Computed values

PBEsol gives AlB2 [P6/mmm] (wavelength: 250, thickness: 10) a polarization-dependent reflectance difference (250 nm) of 33 points.